Calculated properties

Within HSE06, a neutral Rh vacancy (6-fold site) in AgRh5Se8 (I-4m2) (28-atom cell, from the pure elements) (remark: doubtful: it includes the strain energy of another functional's geometry) is found to have a formation enthalpy of 3.0 eV.
Within PBEsol, the (010) face of Ga3InN2As2 (Cm, #8) (slab thickness = 5.4 Å) is found to have an ionisation energy of 4.9 eV.
The (110) face of Ga2AsSb (Pmn2_1, #31) (slab thickness = 8.1 Å) was studied in PBEsol, where its ionisation energy equals 4.7 eV.
Within r2SCAN+rVV10, Mn2GeI6 (P-31m, #162) (remark: not the ground state) is found to have a volume per atom of 34 A^3/atom.